Simulation summary

Task: estimate the HSE result for Ba₃AgTeO₆Cl [P2₁/m].
Answer: computed band gap 2.45 eV

Task: estimate the r2SCAN+rVV10 result for 2H-NbTe2 [P63/mmc] (no spin).
Answer: computed band gap 0.00 eV
Experiment gives NbTe2 (C2/m) a band gap of 0 eV (a metal, no gap).

Task: estimate the HSE result for CuCdGeO₄ [P4₁22].
Answer: computed band gap 2.73 eV

Task: estimate the HSE result for AgBe₂InTe₄ [I4̄].
Answer: computed band gap 1.64 eV

Task: estimate the r²SCAN result for ThSiSe [P4/nmm].
Answer: computed band gap 0.00 eV

Task: estimate the HSE result for Cd₂OF₂ [Ibca].
Answer: computed band gap 2.80 eV

Q: What does r2SCAN+rVV10 give for La₄ScAu₂Bi [I4/mcm]?
A: The computed band gap is 0.00 eV.

Task: estimate the r2SCAN0 result for Ca₁₅CuO₁₆ [I4̄m2].
Answer: computed band gap 3.74 eV

Task: estimate the HSE result for RbSc₃Ta₂W₂O₁₆ [C2/m].
Answer: computed band gap 4.46 eV

Q: What does r2SCAN+rVV10 give for Sr₂CaO₃ [P3̄m1]?
A: The computed band gap is 3.78 eV.

Q: What does HSE06+D3 give for LuAlTe3 [C2/m]?
A: The computed band gap is 1.40 eV.

Q: What does HSE give for RbMo₂O₄ [P1̄]?
A: The computed band gap is 0.65 eV.

Q: What does HSE give for CaPbS₂ [Fd3̄m]?
A: The computed band gap is 2.81 eV.

Q: What does r2SCAN+U give for zinc metaborate [I4̄] (ISPIN = 1)?
A: The computed band gap is 5.60 eV.

Q: What does r2SCANh give for Cs₂ZrTi₃O₉ [P6₃/m]?
A: The computed band gap is 5.39 eV.

Task: estimate the HSE result for TbEr₃Br₆ [P2/m] (remark: 4f levels left out).
Answer: computed band gap 1.17 eV

Q: What does HSE give for Ba₂PbO₂(SO₄) [Cmc2₁]?
A: The computed band gap is 3.93 eV.

Task: estimate the HSE06+D3 result for Ba3CaAs2F2 [P21].
Answer: computed band gap 2.17 eV

Task: estimate the HSE result for Pb₃TiO₅ [P2₁].
Answer: computed band gap 3.60 eV

Task: estimate the r2SCAN0 result for Sr₃Y₈AgF₃₂ [Cm].
Answer: computed band gap 3.85 eV

Task: estimate the HSE result for LiNbO3-type zinc metastannate [R3c].
Answer: computed band gap 3.15 eV
When ZnSnO3 (R3c) is measured, the band gap is 3.4 eV.

Q: What does r²SCAN give for Cs₅Mo₄AsO₁₆ [P1̄]?
A: The computed band gap is 3.74 eV.

Q: What does r²SCAN give for ScGa₁₅N₁₆ [I4̄3m]?
A: The computed band gap is 2.35 eV.

Q: What does HSE give for Sr₃Ge₇Si₅O₂₇ [P1]?
A: The computed band gap is 5.67 eV.

Task: estimate the HSE result for Ti₃Al₂N₂ [R3̄m].
Answer: computed band gap 0.00 eV

Q: What does r2SCAN+rVV10 give for CsW₃Te₃ [P6₃/m]?
A: The computed band gap is 0.00 eV.

Q: What does HSE06 with spin-orbit coupling give for Ca4Sn3Te7 [R-3m]?
A: The computed band gap is 0.66 eV.

Task: estimate the r²SCAN result for Tm₆MgS₈ [Fm3̄m] (remark: 4f levels left out).
Answer: computed band gap 0.00 eV

Q: What does HSE06 with spin-orbit coupling give for CsBiTe₂ [R3̄m]?
A: The computed band gap is 0.78 eV.

Task: estimate the r²SCAN result for Y4Ni2GaGe4 [C2/m].
Answer: computed band gap 0.00 eV

Task: estimate the HSE result for Zn3Si7P6 [I-43m].
Answer: computed band gap 0.00 eV

Task: estimate the r²SCAN result for NbRuB2 [Pnma].
Answer: computed band gap 0.00 eV